DFT results

Q: What does DFT-HSE06 give for silicon-site cadmium (Cd_Si) in zinc-blende Ge0.5Si0.5?
A: The nearest-neighbour Cd–Ge distance, charge state +1 is 2.52 Å, the distance of the Cd atom from the lattice site, charge +1 is 0.03 Å, the nearest-neighbour Cd–Ge distance, charge state 0 is 2.49 Å, the distance of the Cd atom from the lattice site, charge 0 is 0.01 Å, the nearest-neighbour Cd–Ge distance, charge state -1 is 2.49 Å and the distance of the Cd atom from the lattice site, charge -1 is 0.01 Å.